Simulation summary

MgCdCu2O4 (P4mm), at 5 GPa by r2SCAN+rVV10 => volume 11.4 Å³/atom
HgPbS2 (R-3m) by SevenNet-l3i5 (machine-learned potential) => volume 24.3 Å³/atom
HgInNaEu (P4/nmm) by GGA-PBE => volume 28.2 Å³/atom
ordered TiGa0.5Al0.5 (Cmmm), -1.5% equibiaxial strain in (100) by PET-OMat-S (machine-learned potential) => volume 15.7 Å³/atom